Simulation summary

Within r²SCAN+rVV10, the band of the antisymmetric C-H stretch of CH3 bonded to Si (6 modes per cell) at the reacting site after the step O-H* + SiMe3Cl → O-SiMe3* + HCl on amorphous SiO2 surface model (OH coverage = 4.1 nm⁻²) (in-plane cell area of 1.5 nm²) (remark: one small patch, and a learned potential made the glass; the product may have lower forms) is found to have an average bond length for the stretching mode of 1.095 angstrom and an axial component of the bond's Cartesian interatomic force constant of 30.0 eV/Å². Within DFT-PBEsol, the band of the Si-H stretch of SiH3 bonded to Si (one mode per cell) at the reacting site after the step SiH3Cl(g) → SiH3* + Cl* (at two bonded surface atoms (bare Si and bare Si)) on H-terminated Si(110) (apart from the reaction site) (in-plane cell area of 1.3 nm²) (remark: the product may have lower forms) is found to have an average bond length for the stretching mode of 1.495 angstrom.